First-principles data

| Formula | Space group | System | Method | Electron affinity (EA) [eV] |
|---|---|---|---|---|
| Ga2AlAs3 (010) surface | Cc | slab thickness = 6.9 Å | HSE06 | 3.55 |
| SnSSe | C2/c | isolated sheet, thickness of 2 layers | mBEEF | 5.29 |
| Ga5PAs4 (100) surface | Imm2 | slab thickness = 7.9 Å | LDA | 4.22 |
| ZrSn2Se6 | - | sheet | r2SCAN | 5.81 |